We ran hybrid DFT (HSE06) on In on Hf's site next to N on O's site in monoclinic HfO2 (P21/c) (charge +1, spin 1/2, on the O site with 3 Hf at a mean 2.08 Å, about C1 symmetry, nucleus: N with 1 O at 1.39 Å and 2 Hf at 2.14 to 2.25 Å, part of the defect and with the most spin) and found that its net p-electron spin within the atom's projector augmented-wave sphere is 0.525 electrons. We ran hybrid DFT (HSE06) on the Ag_Ga defect in GaN (charge -1, spin 1/2, about C3v symmetry, nucleus: N with 3 Ga at 1.92 to 1.93 Å and 1 Ag at 2.14 Å, with the most spin) and found that its net p-electron spin within the atom's projector augmented-wave sphere is 0.275 electrons. When the Zn_Al–S_N pair in AlN (charge +1, spin 1/2, about Cs symmetry, nucleus: N with 3 Al at 1.91 Å and 1 Zn at 2.14 Å, with the most spin) is calculated with hybrid DFT (HSE06), the net p-electron spin within the atom's projector augmented-wave sphere is 0.396 electrons. We ran hybrid DFT (HSE06) on the Ti_Zr–F_O pair in m-ZrO₂ (charge -1, spin 1, on the O site with 3 Zr at a mean 2.09 Å, about C1 symmetry, nucleus: O with 2 Zr at 1.99 to 2.07 Å and 1 Ti at 2.14 Å, 2.14 Å from the atom with the most spin) and found that its net p-electron spin within the atom's projector augmented-wave sphere is -0.003 electrons.